## ScAlB2N4 (space group P1), P1 order with 67% unlike pairs
optB86b-vdW results
remark: doubtful: it includes the strain energy of another functional's geometry
configurational energy (Pm ordering taken as zero): -233.1 meV atom⁻¹

## Cr4S3Se3 (space group R3, #146)
HSE results
calculated minimum direct energy gap: 0.783 eV
maximum local spin moment: 3.108 Bohr magnetons

## MgEu2Ru2 (space group P4/mbm)
PBE+U results
maximum local spin moment: 6.740 Bohr magnetons

## CuGaBr4, sheet, +4% biaxial strain in its plane
HSE results
calculated minimum direct energy gap: 1.861 eV

## HfTiCN (space group P4/mmm, #123)
r²SCAN results
remark: without LO-TO splitting
highest optical phonon frequency at Γ: 606 cm-1

## Fe5Y (space group P6/mmm, #191)
GGA-PBEsol results
mean density of states in a window of roughly ±0.2 eV centred on E_F: 0.894 states/eV per atom
degree of spin polarisation around E_F: 8.74 %
maximum local spin moment: 1.979 Bohr magnetons

## Pt6ZnMgO8 (space group Pm-3, #200)
TPSS results
remark: doubtful
mean density of states in a window of roughly ±0.4 eV centred on E_F: 0.300 states/eV per atom

## In2CTe (space group R3m), -0.75% uniaxial strain along [0001]
GGA-PBE results
atomic volume: 25.3 Å3/atom

## Mo3ReS7Se (space group P3m1), -1% biaxial strain in the (0001) plane
PBE+D3(BJ) results
mean density of states in a window of roughly ±0.4 eV centred on E_F: 0.268 states/eV per atom
maximum local spin moment: 0.051 Bohr magnetons
E_strain: 2.527 meV atom⁻¹
average in-plane normal stress (+ tensile, − compressive): -1.891 GPa
degree of spin polarisation around E_F: 4.94 %

## PbSi4C7 (space group P-6, #174), uniaxial strain ε = +0.75% along [1-100]
PBE+D3(BJ) results
cell parameter a: 5.370 angstrom
c-axis length: 6.540 angstrom
density: 4.125 g/cm^3
average nearest-neighbour interatomic distance: 1.702 angstrom
minimum distance from C to its nearest neighbors: 1.440 angstrom
longest C–X distance (X = first-shell neighbor): 1.804 angstrom

## VMoW2S8 (space group Pmm2, #25)
GFN1-xTB (tight binding) results
remark: without LO-TO splitting
highest optical phonon frequency at Γ: 435 cm-1

## In4C2Sn (space group R3m, #160), +4.5% biaxial strain parallel to (0001)
rev-vdW-DF2 results
atomic volume: 23.2 Å3/atom

## BN (space group Fmm2, #42)
HSE results
calculated band-gap energy: 4.60 eV
experiment: BN (phase not stated): band gap 6.4 eV (300 K, indirect)

## NbRuSr2O6 (space group C2/m, #12), -0.8% biaxial strain parallel to (001)
RPBE results
net spin moment: 0.10 Bohr magnetons per atom

## ScAl3N4 (space group P3m1), at 4 GPa
GGA-PBEsol results
volumetric change: -2.088 %

## smithsonite (ZnCO3)
r²SCAN+D3(BJ)-ATM results
minimum optical phonon frequency ω_min at the Γ point (imaginary modes negative): 154.9 cm-1
mean clamped-ion dielectric constant: 3.240
zero-frequency electronic refractive index (directional average): 1.800
n_e − n_o: -0.226
experiment: refractive index 1.7, size of the birefringence 0.228 (smithsonite, at 589 nm)